Simulation summary

compound	space group	system	theory	energy given off on taking up solid S by the RPA [eV per S atom]
NiP	Pbca	reaction: uptake_S	the RPA on a reaction (on r2SCAN's orbitals)	0.46
Pd6Sn2Ge	P-6, no. 174	-	the RPA on a reaction (on r2SCAN's orbitals)	0.40